When perovskite-type Mn<sub>4</sub>C (+3.6% uniaxial strain parallel to [001]) is calculated with DFT-PBEsol (remark: doubtful), the uniaxial stress, positive in tension is 15.92 GPa. We ran DFT-HSE06 on Mn<sub>2</sub>NiMoO<sub>6</sub> (space group R3) (under 2 GPa) (remark: doubtful) and found that its largest spin moment on one atom is 4.410 μB. We ran DFT-r2SCAN on Pt2B (space group P4/mmm) and found that its energy of formation is -0.11 eV per atom. When Li<sub>2</sub>TlGaSe<sub>4</sub> (space group I-42m) is calculated with EV93, the calculated band gap is 1.18 eV. When TiRh<sub>4</sub>Zn<sub>2</sub>Ge (space group P4/mmm) (67% unlike-species pairs, P4/mmm ordering) is calculated with DFT-r2SCAN, the calculated band gap is 0.00 eV. We ran r2SCAN+D3(BJ) on C<sub>4</sub>H<sub>4</sub>As<sub>8</sub> (space group P2<sub>1</sub>/c) (under 2 GPa) and found that its lattice constant a is 8.735 Å, its lattice constant b is 5.973 Å, its lattice constant c is 11.82 Å, its density is 4.265 g/cm³, its mean distance to the nearest neighbour is 1.626 Å and its shortest distance from As to its first shell of neighbours is 1.926 Å. When Ta<sub>6</sub>W (space group C2/m) (biaxially strained by +1.5% in the (010) plane) is calculated with SevenNet-l3i5 (machine-learned potential), the volume is 18.2 Å³ per atom. When ordered Sn<sub>0.5</sub>Ge<sub>0.5</sub>Se (space group Pm) (+1.5% uniaxial strain parallel to [010]) is calculated with rev-vdW-DF2, the hole mass (harmonic mean over directions) is 0.360 m_e, the energy relative to the unstrained cell is 0.805 meV/atom and the uniaxial stress, positive in tension is 0.680 GPa.